[DFT-LDA] AgCuO2 (space group P21/c), (001) surface plane, d_slab = 12.0 Å (remark: doubtful: it includes the strain energy of another functional's geometry): surface formation energy = 0.9 J m⁻²
[HSE] Hf2MnRh (space group Fm-3m), (110) surface plane, d_slab = 9.0 Å: mean density of states in a window of roughly ±0.2 eV centred on EF = 0.359 states/eV per atom, near-EF spin polarization = -28.97 %, highest spin moment of any atom = 3.934 μB
[optB86b-vdW] Na2PtI6 (space group R-3), two-dimensional structure, 2-layer-thick film: conduction band minimum below the vacuum level = 5.1 eV
[r2SCAN+rVV10] Pt5Au4 (space group I4/mmm), neutral platinum-on-gold antisite defect, simulation box of 27 atoms (remark: doubtful): mean density of states in a window of roughly ±0.4 eV centred on EF = 0.965 states/eV per atom
[GGA-PBEsol] Li3VOF5 (space group P1), neutral vacancy on the lithium sublattice (site 2 of 3), 30-site supercell, all Δμ = 0 relative to the elemental phases: formation enthalpy = 3.1 eV
[r2SCAN+SOC] WSi7C8 (space group Pm), boron replacing carbon (site 2 of 8), substituted fraction x = 1/16 (remark: doubtful: it includes the strain energy of another functional's geometry): substitutional energy = 1.3 eV
[r²SCAN] Ta6VFe (space group I4/mmm), neutral Ta-on-Fe antisite, 32-atom cell, from the pure elements: formation enthalpy = 0.2 eV
[r²SCAN] PbZnCd2SSe3 (space group Pm): computed bandgap energy = 1.7 eV
[HSE] MgCd3STe3 (space group P3m1), (11-20) surface plane, d_slab = 4.5 Å: average nearest-neighbor distance = 2.623 Å, vertical distance between the film's topmost and bottommost nuclei = 2.986 Å, smallest interatomic separation = 2.368 Å
[vdW-DF-cx] Au3Cu (space group Pmmm), (110) surface, 4.1 Å film: vacuum work function = 5.3 eV
[HSEsol] Y4TaN5 (space group I4), (110) surface plane, d_slab = 21.1 Å: mean density of states in a window of roughly ±0.2 eV centred on EF = 0.278 states/eV per atom
[SevenNet-0 (machine-learned potential)] AgGa4Al3 (space group C2/m) (remark: doubtful: it relaxed to a cell whose proportions differ from the given one's by over 8%): shear modulus (VRH average) = 5.15 GPa, isotropic Young's modulus in the Voigt–Reuss–Hill (VRH) scheme = 15.00 GPa, Hill-averaged Poisson ratio = 0.455, polycrystalline P-wave velocity = 3.438 km/s, transverse elastic wave velocity in the polycrystal = 0.985 km/s, Debye characteristic temperature from elastic data = 127.0 K